{"compound": "La1 S2 Tl1", "space_group": "R-3m", "system": "lattice parameters set to LaTlSe2 values", "method": "WC", "hole mass (harmonic mean over directions) [m_e]": 0.505}
{"compound": "As1 Au2 Ba2 Bi1 P2 Pt2", "space_group": "P4mm", "method": "MACE-MPA-0 (machine-learned potential)", "bulk modulus [GPa]": 77}
{"compound": "Be1 Cd5 Te6", "space_group": "P3m1", "method": "r2SCAN meta-GGA", "energy of formation [eV per atom]": -0.49}
{"compound": "C8H18N2S4", "space_group": "C2/m", "method": "HSE06+D3(BJ)", "remark": "doubtful: it includes the strain energy of another functional's geometry", "energy of formation [eV per atom]": -0.16}
{"compound": "Nb1 Ta1 Tl2 Zn4", "space_group": "P4/mmm", "system": "biaxial ε∥ = -0.5%, (110) plane", "method": "r2SCAN meta-GGA", "density of states within about 0.4 eV of the Fermi level [states/eV per atom]": 0.265, "energy relative to the unstrained cell [meV/atom]": 0.653, "mean in-plane stress, positive in tension [GPa]": -1.183}
{"compound": "B3 V2 Zr2", "space_group": "C2/m", "method": "N12", "density of states within about 0.2 eV of the Fermi level [states/eV per atom]": 0.682}
{"compound": "Ca2 Nb1 O4", "space_group": "I4/mmm", "method": "GGA-PBEsol", "calculated band gap [eV]": 0.00}
{"compound": "Co1 Pt4 Rh1", "space_group": "Cmmm", "method": "PBEsol+DMFT", "calculated band gap [eV]": 0.00}
{"compound": "Ge1 I3", "space_group": "R-3", "system": "biaxial ε∥ = +1.5%, (10-10) plane", "method": "rev-vdW-DF2", "volume [Å³ per atom]": 43.4}
{"compound": "Ru1 Ta2 W2", "space_group": "I4/mmm", "method": "r2SCAN meta-GGA", "energy of formation [eV per atom]": -0.24}
{"compound": "Cd1 P1 Pb1 Sb1", "space_group": "I2_12_12_1", "method": "OFR2", "remark": "doubtful: it includes the strain energy of another functional's geometry", "energy of formation [eV per atom]": 0.07}
{"compound": "B2 scandium phosphide", "method": "mBEEF", "remark": "doubtful", "mean Fermi velocity [10⁵ m/s]": 3.463}
{"compound": "Al2 Co4 Mo1 Ta1", "space_group": "P4/mmm", "system": "biaxial ε∥ = -1.5%, (001) plane", "method": "MGGAC", "density of states within about 0.2 eV of the Fermi level [states/eV per atom]": 0.269, "spin polarisation near the Fermi level [%]": 94.06, "largest spin moment on one atom [μB]": 1.300}
{"compound": "Br1 F1 Ge1", "space_group": "P2_1/m", "method": "rVV10", "density [g/cm³]": 4.133, "mean distance to the nearest neighbour [Å]": 2.259, "lattice constant a [Å]": 5.764, "lattice constant b [Å]": 4.284, "lattice constant c [Å]": 6.060, "β of the conventional cell [°]": 112.9}
{"compound": "Br6 I1 Na1", "space_group": "P-1", "method": "RS-DDH", "calculated band gap [eV]": 2.67}
{"compound": "Al3 In1 P2 Sb2", "space_group": "Cmm2", "method": "r2SCAN meta-GGA", "longitudinal speed of sound in a polycrystal [km/s]": 5.335, "transverse speed of sound in a polycrystal [km/s]": 3.008, "elastic Debye temperature [K]": 336.7}